Crystal  Case  Method  Remark  Result
4H-SiC(11-20), otherwise H-terminated  reaction SiH4(g) → SiH3* + H* (dissociative adsorption; SiH3 goes to the C atom and H to the Si atom) at two bonded surface atoms (bare Si and bare C), 1.07 nm² supercell  transition-state theory on RPBE//r2SCAN+rVV10  r2SCAN+rVV10 missed its lab check on barriers  log10 of the number of barrier crossings per second per free site from the gas at 1 Torr, 1100 °C 0.7; log10 of the number of barrier crossings per second per free site from the gas at 1 Torr, 1350 °C 1.0; log10 of the number of barrier crossings per second per free site from the gas at 1 Torr, 1600 °C 1.3
H-covered GaP(001)-2×2  reaction AsH3(g) + H* → AsH2* + H2(g) (exchange with a surface group; the molecule's H atom bonds to the surface group's H atom, and the rest of the molecule stays on the surface) at a surface P atom, one H on each dimer, 1.18 nm² cell  transition-state theory on r2SCAN+rVV10  not checked against measurements  log10 of the number of barrier crossings per second per free site from the gas at 1 Torr, 400 °C -5.7; log10 of the number of barrier crossings per second per free site from the gas at 1 Torr, 550 °C -4.1; log10 of the number of barrier crossings per second per free site from the gas at 1 Torr, 700 °C -3.0; log10(k/s⁻¹) from the adsorbed state at 400 °C 2.2; log10(k/s⁻¹) from the adsorbed state at 550 °C 3.9
slab of Si(110) whose top-layer atoms are each capped with one H  etch step (*Si)(*SiH)2SiH + H2O(g) → (*Si)(*SiH)2Si(OH) + H2(g) (H2O replacing H), cell area 1.25 nm²  transition-state theory on RPBE//r2SCAN+rVV10  r2SCAN+rVV10 missed its lab check on barriers  decadic logarithm of the barrier-crossing frequency per vacant site in s⁻¹ from the gas at 1 Torr and 25 °C -27.0; decadic logarithm of the barrier-crossing frequency per vacant site in s⁻¹ from the gas at 1 Torr and 250 °C -14.5; decadic logarithm of the barrier-crossing frequency per vacant site in s⁻¹ from the gas at 1 Torr and 600 °C -7.7
low-cristobalite SiO<sub>2</sub>(101) with 4.9 single silanol groups per square nanometre  reaction O-Ru(C5H5)(CO)2* + H2O → O-Ru(OH)(CO)2* + CpH (co-reactant's ligand exchange; following O-H* + RuCpEt(CO)2 → O-Ru(C5H5)(CO)2* + C2H6; the grafted Ru is bonded to one O of the surface), 1.63 nm² supercell  transition-state theory on HSE06-D3(BJ)//r2SCAN+rVV10  r2SCAN+rVV10 missed its lab check on barriers; the products lie above the transition state  log10 of the number of barrier crossings per second per free site from the gas at 1 Torr, 100 °C -14.5; log10 of the number of barrier crossings per second per free site from the gas at 1 Torr, 200 °C -11.0; log10 of the number of barrier crossings per second per free site from the gas at 1 Torr, 300 °C -8.7; log10 of the number of barrier crossings per second per free site from the gas at 1 Torr, 400 °C -7.1; log10(k/s⁻¹) from the adsorbed state at 100 °C -11.2; log10(k/s⁻¹) from the adsorbed state at 200 °C -6.1
fluorinated (0001)-oriented alpha-phase Al<sub>2</sub>O<sub>3</sub>, fluorine areal density 15.3×10¹⁴ cm⁻²  ligand transfer F* + SiCl3(CH3) → Cl* + SiFCl2(CH3), which hands Cl to a top Al atom (originally bonded to 3 O and 3 F), 1.37 nm² supercell  transition-state theory on ωB97M-V//r2SCAN+rVV10  r2SCAN+rVV10 missed its lab check on barriers; a higher saddle may lie on the way; a surface atom is also pulled from its site  common logarithm of the reaction frequency per free site in s⁻¹ at 150 °C, gas supplied at 1 Torr -31.1; common logarithm of the reaction frequency per free site in s⁻¹ at 250 °C, gas supplied at 1 Torr -24.8; common logarithm of the reaction frequency per free site in s⁻¹ at 350 °C, gas supplied at 1 Torr -20.6; log10(k/s⁻¹) from the adsorbed state at 150 °C -23.4; log10(k/s⁻¹) from the adsorbed state at 250 °C -16.6; log10(k/s⁻¹) from the adsorbed state at 350 °C -11.9
hydrogen-covered germanium (111) surface  reaction SnCl4(g) + H* → SnCl3* + HCl(g) (exchange with a surface group; the two bonds swap partners) at a surface Ge atom, 1.25 nm² supercell  transition-state theory on rev-vdW-DF2//r2SCAN+rVV10  not checked against measurements; a lower path may exist  log10 of the number of barrier crossings per second per free site from the gas at 1 Torr, 300 °C -6.8; log10 of the number of barrier crossings per second per free site from the gas at 1 Torr, 400 °C -5.4; log10 of the number of barrier crossings per second per free site from the gas at 1 Torr, 500 °C -4.4; log10(k/s⁻¹) from the adsorbed state at 300 °C 2.1; log10(k/s⁻¹) from the adsorbed state at 400 °C 3.7; log10(k/s⁻¹) from the adsorbed state at 500 °C 4.9
hydrogen-covered silicon (001) 2×1 surface  reaction SnH4(g) + H* → SnH3* + H2(g) (exchange with a surface group; the two bonds swap partners) at a surface Ge atom next to Ge, 2.36 nm² supercell  transition-state theory on ωB97M-V//r2SCAN+rVV10  not checked against measurements  log10 of the number of barrier crossings per second per free site from the gas at 1 Torr, 400 °C -11.7; log10 of the number of barrier crossings per second per free site from the gas at 1 Torr, 600 °C -8.2; log10 of the number of barrier crossings per second per free site from the gas at 1 Torr, 800 °C -6.0; log10 of the number of barrier crossings per second per free site from the gas at 1 Torr, 1000 °C -4.5; log10(k/s⁻¹) from the adsorbed state at 400 °C -4.1; log10(k/s⁻¹) from the adsorbed state at 600 °C -0.4
clean Si(001)-(2×1) with a subsurface Sb atom under the reaction site  reaction GeH4(g) → GeH3* + H* (dissociative adsorption) at the two atoms of one dimer (bare Si and bare Si), 2.36 nm² supercell  transition-state theory on HSE06-D3(BJ)//r2SCAN+rVV10  r2SCAN+rVV10 missed its lab check on barriers; a barrierless path may exist; its electronic state is in doubt  log10 of the number of barrier crossings per second per free site from the gas at 1 Torr, 400 °C 3.6; log10 of the number of barrier crossings per second per free site from the gas at 1 Torr, 600 °C 3.5; log10 of the number of barrier crossings per second per free site from the gas at 1 Torr, 800 °C 3.4; log10 of the number of barrier crossings per second per free site from the gas at 1 Torr, 1000 °C 3.4; log10(k/s⁻¹) from the adsorbed state at 400 °C 9.2; log10(k/s⁻¹) from the adsorbed state at 600 °C 9.9
otherwise hydrogen-covered AlN(0001) surface  reaction GaH(g) + NH2* → NH(GaH2)* (insertion in a surface bond) at a surface Al atom, 0.75 ML H coverage, H on an adjacent Al, 1.00 nm² surface cell  transition-state theory on HSE06-D3(BJ)//r2SCAN+rVV10  not checked against measurements; a lower path may exist; the surface rearranged as it relaxed  log10 of the number of barrier crossings per second per free site from the gas at 1 Torr, 1100 °C 1.7; log10 of the number of barrier crossings per second per free site from the gas at 1 Torr, 1350 °C 1.9; log10 of the number of barrier crossings per second per free site from the gas at 1 Torr, 1600 °C 2.1; log10(k/s⁻¹) from the adsorbed state at 1100 °C 2.4; log10(k/s⁻¹) from the adsorbed state at 1350 °C 4.1; log10(k/s⁻¹) from the adsorbed state at 1600 °C 5.4
hydroxylated m-HfO<sub>2</sub>(-111), OH_t = 2.3 nm⁻² and OH_br = 2.3 nm⁻² (t = terminal, br = bridging)  reaction O-Hf(NEtMe)3* + H2O → O-Hf(NEtMe)2(OH)* + HNEtMe (co-reactant's ligand exchange; following O-H* + Hf(NEtMe)4 → O-Hf(NEtMe)3* + HNEtMe; the grafted Hf is bonded to two O of the surface), 1.31 nm² supercell  transition-state theory on r2SCAN+rVV10  this method missed its lab check on barriers; a higher saddle may lie on the way; the barrier may be largely the molecule's release from another site  log10 of the number of barrier crossings per second per free site from the gas at 1 Torr, 300 °C 2.5; log10 of the number of barrier crossings per second per free site from the gas at 1 Torr, 400 °C 2.4; log10(k/s⁻¹) from the adsorbed state at 100 °C -2.7; log10(k/s⁻¹) from the adsorbed state at 200 °C 0.6; log10(k/s⁻¹) from the adsorbed state at 300 °C 2.7; log10(k/s⁻¹) from the adsorbed state at 400 °C 4.2
bare anatase TiO2(101)  etch step *Ti + *OH + HCl(g) → *Ti-Cl + H2O(g) (HCl turning OH into H2O; once the site has reacted with 1 HCl), 1.16 nm² cell  transition-state theory on RPBE//r2SCAN+rVV10  not checked against measurements; the barrier may be largely the molecule's release from another site; the products lie above the transition state  common logarithm of the reaction frequency per free site in s⁻¹ at 25 °C, gas supplied at 1 Torr -3.9; common logarithm of the reaction frequency per free site in s⁻¹ at 250 °C, gas supplied at 1 Torr -1.1; common logarithm of the reaction frequency per free site in s⁻¹ at 600 °C, gas supplied at 1 Torr 0.4
Si(001)-2×1 with H background coverage around the reaction site and one As surface atom at the nearest like site not bonded to that site  reaction SiHCl3(g) → SiHCl2* + Cl* (dissociative adsorption) at the two atoms of one dimer (bare Si and bare Si), no H on As, 2.36 nm² surface cell  transition-state theory on r2SCAN+rVV10  this method missed its lab check on barriers  log10 of the number of barrier crossings per second per free site from the gas at 1 Torr, 400 °C 2.0; log10 of the number of barrier crossings per second per free site from the gas at 1 Torr, 600 °C 1.9; log10 of the number of barrier crossings per second per free site from the gas at 1 Torr, 800 °C 1.9; log10 of the number of barrier crossings per second per free site from the gas at 1 Torr, 1000 °C 1.9; log10(k/s⁻¹) from the adsorbed state at 400 °C 10.4; log10(k/s⁻¹) from the adsorbed state at 600 °C 10.7
a-Si<sub>3</sub>N<sub>4</sub> surface model with 4.3 NH<sub>2</sub> sites and 4.3 NH sites per nm²  etch step (*N)SiF3 + H2O(g) → *NH + SiF3(OH)(g) (H2O breaking the last Si-N back bond; once the site has reacted with 2 HF; the site also has a dative bond to *NH2), initial coordination shell of Si: three F at 1.61, 1.61 and 1.63 Å, two N at 1.73 and 2.15 Å, rupture of the 1.73 Å bond, supercell area 1.16 nm²  transition-state theory on RPBE//r2SCAN+rVV10  r2SCAN+rVV10 missed its lab check on barriers; its edge-sharing tetrahedra may be unusually reactive; one patch of a glass that a learned potential made; one site of one small amorphous model; the surface is metastable, as it has a lower form  decadic logarithm of the barrier-crossing frequency per vacant site in s⁻¹ from the gas at 1 Torr and 25 °C -20.8; decadic logarithm of the barrier-crossing frequency per vacant site in s⁻¹ from the gas at 1 Torr and 250 °C -11.4; decadic logarithm of the barrier-crossing frequency per vacant site in s⁻¹ from the gas at 1 Torr and 600 °C -6.2
F-terminated m-ZrO<sub>2</sub>(-111) (18.0 F nm⁻²)  ligand transfer F* + HI → I* + HF, which hands I to a top Zr atom (originally bonded to 5 F and 3 O), 1.33 nm² supercell  transition-state theory on r2SCAN+rVV10  this method missed its lab check on barriers; a lower path may exist; the starting site has a lower form; the surface is metastable, as it has a lower form  common logarithm of the reaction frequency per free site in s⁻¹ at 150 °C, gas supplied at 1 Torr -5.3; common logarithm of the reaction frequency per free site in s⁻¹ at 250 °C, gas supplied at 1 Torr -3.8; common logarithm of the reaction frequency per free site in s⁻¹ at 350 °C, gas supplied at 1 Torr -2.7; log10(k/s⁻¹) from the adsorbed state at 150 °C 0.5; log10(k/s⁻¹) from the adsorbed state at 250 °C 2.7; log10(k/s⁻¹) from the adsorbed state at 350 °C 4.3
clean Ge(001)-2×1  reaction SiH3CH3(g) → SiH2CH3* + H* (dissociative adsorption; SiH2CH3 goes to the Sn atom and H to the Ge atom) at neighbouring atoms of two dimers in one row (bare Ge and bare Sn), 2.56 nm² cell  transition-state theory on HSE06-D3(BJ)//r2SCAN+rVV10  r2SCAN+rVV10 missed its lab check on barriers  log10 of the number of barrier crossings per second per free site from the gas at 1 Torr, 300 °C -0.7; log10 of the number of barrier crossings per second per free site from the gas at 1 Torr, 400 °C -0.3; log10 of the number of barrier crossings per second per free site from the gas at 1 Torr, 500 °C 0.1; log10(k/s⁻¹) from the adsorbed state at 300 °C 4.8; log10(k/s⁻¹) from the adsorbed state at 400 °C 6.0; log10(k/s⁻¹) from the adsorbed state at 500 °C 6.8
clean Si<sub>0.25</sub>Ge<sub>0.75</sub>(001)-(2×1) surface  reaction SiH2Cl2(g) → SiHCl2* + H* (dissociative adsorption) at the two atoms of one dimer (bare Si and bare Si), 2.51 nm² supercell  transition-state theory on rev-vdW-DF2//r2SCAN+rVV10  r2SCAN+rVV10 missed its lab check on barriers; one random arrangement of the alloy  log10 of the number of barrier crossings per second per free site from the gas at 1 Torr, 300 °C 1.7; log10 of the number of barrier crossings per second per free site from the gas at 1 Torr, 400 °C 1.6; log10 of the number of barrier crossings per second per free site from the gas at 1 Torr, 500 °C 1.6; log10(k/s⁻¹) from the adsorbed state at 300 °C 10.0; log10(k/s⁻¹) from the adsorbed state at 400 °C 10.3; log10(k/s⁻¹) from the adsorbed state at 500 °C 10.5
O(2×1)/Mo(110) (θ = 0.50 ML, threefold hollow)  reaction NH3 → NH2* + H* (dissociative adsorption), 1.12 nm² supercell  transition-state theory on rev-vdW-DF2//r2SCAN+rVV10  r2SCAN+rVV10 missed its lab check on barriers  log10 of the number of barrier crossings per second per free site from the gas at 1 Torr, 300 °C 3.5; log10 of the number of barrier crossings per second per free site from the gas at 1 Torr, 400 °C 3.4; log10(k/s⁻¹) from the adsorbed state at 100 °C 1.3; log10(k/s⁻¹) from the adsorbed state at 200 °C 3.6; log10(k/s⁻¹) from the adsorbed state at 300 °C 5.2; log10(k/s⁻¹) from the adsorbed state at 400 °C 6.3
bare Cu(111)  etch step CCl4(g) → CCl3 (on 3 Cu) + Cl (on 3 Cu), where the CCl3 is held only through its Cl, with no bond from its C to the surface (CCl4 breaking its C-Cl bond), 0.88 nm² cell  transition-state theory on rev-vdW-DF2//r2SCAN+rVV10  not checked against measurements  common logarithm of the reaction frequency per free site in s⁻¹ at 250 °C, gas supplied at 1 Torr 4.5; common logarithm of the reaction frequency per free site in s⁻¹ at 600 °C, gas supplied at 1 Torr 3.9; log10(k/s⁻¹) from the adsorbed state at 25 °C 11.3; log10(k/s⁻¹) from the adsorbed state at 250 °C 11.9; log10(k/s⁻¹) from the adsorbed state at 600 °C 12.3
adsorbate-free Ge<sub>0.875</sub>Sn<sub>0.125</sub>(001)-(2×1) with its in-plane lattice constrained to that of Ge (−1.9%)  reaction SiH4(g) → SiH3* + H* (dissociative adsorption) at the two atoms of one dimer (bare Ge and bare Ge), 2.56 nm² supercell  transition-state theory on r2SCAN+rVV10  this method missed its lab check on barriers; one random arrangement of the alloy  log10 of the number of barrier crossings per second per free site from the gas at 1 Torr, 300 °C 0.9; log10 of the number of barrier crossings per second per free site from the gas at 1 Torr, 400 °C 1.3; log10 of the number of barrier crossings per second per free site from the gas at 1 Torr, 500 °C 1.6; log10(k/s⁻¹) from the adsorbed state at 300 °C 7.5; log10(k/s⁻¹) from the adsorbed state at 400 °C 8.2; log10(k/s⁻¹) from the adsorbed state at 500 °C 8.7